Simulation summary

trigonal ZrHf3Se3Te5 (No. 156), I-for-Te substitution (I_Te) (site 1 of 5), 1 in every 20 substituted; r²SCAN+D3(BJ); unit-cell edge length a: 3.891 Å; c lattice constant: 26.33 Å; mean dopant-site bond length (CN = 3): 2.990 Å; change in average atomic volume: -0.062 %
orthorhombic PtU (001) surface (No. 63), 4.0 Å thick; r2SCAN meta-GGA (remark: doubtful); workfunction: 3.7 eV